Calculated properties

amorphous InGaZnO4 (cooled at 270 K/ps), O atom (bonded to 3 In and 1 Zn; 2.59 Å from the defect) at an O vacancy (charge +2; the missing O was bonded to 1 In and 2 Ga; nearest metals Ga at 1.6 Å, Ga at 2.1 Å, In at 2.3 Å, In at 3.3 Å and Zn at 3.6 Å); HSE06 on r²SCAN geometries (remark: such values missed their lab check; a learned potential made the glass; includes a lasting rearrangement of the glass); ¹⁷O QCC (C_Q): -2.83 MHz